compound; space group; functional; result
Ca2 Cu1 Ga3 Zn4; P4̄m2; r2SCAN; volume 18.4 Å³ per atom
Au3 Cs3 Ga1; C2/m; r2SCAN; "mean Bader basin volume (Cs) 40.5 Å³; mean Bader basin volume (Au) 38.1 Å³; mean Bader basin volume (Ga) 20.9 Å³"
C₁₂H₂₀CoN₂O₁₂; P1̄; r2SCAN+U+rVV10 shifted to the HSE06 gap; "onset of direct absorption at 1 per μm 3.84 eV; calculated onset above band gap 0.54 eV; onset of direct absorption at 10 per μm 3.90 eV; direct absorption at 589 nm 0.00 per μm; efficiency of an ideal solar cell 0.5 μm thick by direct absorption 0.6 %"
Ba1 Ca1 Cu1 Si3; Fmmm; r2SCAN; "interband ε2 (0.5 eV) 21; interband ε2 (0.75 eV) 20; interband ε2 (1 eV) 11; interband ε2 (1.25 eV) 9.4; interband ε2 (1.5 eV) 11; interband ε2 (2 eV) 10"
C1 S2 V6; C2/m; r2SCAN; "mean Bader basin volume (V) 10.6 Å³; mean Bader basin volume (C) 10.7 Å³; mean Bader basin volume (S) 16.0 Å³"
Mg1 Pd2 Sb1; P6₃/mmc; r2SCAN; "quadrupole coupling size (Pd) 45.3 MHz; highest NQR line (Pd) 13.6 MHz; field gradient Vzz (Sb) -7.19 ×10²¹ V/m²; field gradient's asymmetry (Sb) 0.00; quadrupole coupling size (Sb) 94.4 MHz; highest NQR line (Sb) 28.3 MHz"
Br6 Ga1 Rb1 Zr1; P3̄1c; r2SCAN+rVV10; "field gradient Vzz (Br) 11.5 ×10²¹ V/m²; field gradient's asymmetry (Br) 0.79; quadrupole coupling size (Br) 85.6 MHz; highest NQR line (Br) 47.1 MHz"
Mg2 Pd2 Y1; I4/mmm; r2SCAN; "field gradient Vzz (Pd) -6.66 ×10²¹ V/m²; field gradient's asymmetry (Pd) 0.00; quadrupole coupling size (Pd) 106 MHz; highest NQR line (Pd) 31.9 MHz"
Sc2 Zn2 Zr1; Cmcm; r2SCAN; "mean Bader charge (Sc) 1.22 e; mean Bader charge (Zr) 0.42 e; mean Bader charge (Zn) -1.43 e"
Ba1 Mg3 Zn2; C2/m; r2SCAN; "interband ε2 (0.5 eV) 92; interband ε2 (0.75 eV) 53; interband ε2 (1 eV) 35; interband ε2 (1.25 eV) 22; interband ε2 (1.5 eV) 20; interband ε2 (2 eV) 16"
ordered Ba₀.₅Sr₀.₅SO₄; P3̄m1; HSE06; calculated band gap 6.78 eV
F6 Mg1 Zn2; P3̄1m; r2SCAN shifted to the HSE06 gap; "refractive index at long wavelengths 1.46; electronic permittivity 2.15; refractive index at 589 nm 1.47; birefringence at long wavelengths 0.021; birefringence at 589 nm 0.021; Abbe number 100"